otherwise H-covered Si(001)-2×1, band of the umbrella of SiH3 bonded to Ge (mixed with the umbrella of SiH3 bonded to Si; one mode per cell) at the reacting site after the step Si2H6(g) → SiH3* + SiH3* (at neighbouring atoms of two dimers in one row (bare Si and bare Ge)), 2.4 nm² cell / r²SCAN+rVV10 (remark: the product may have lower forms) / contrib. of named motion to band 70 %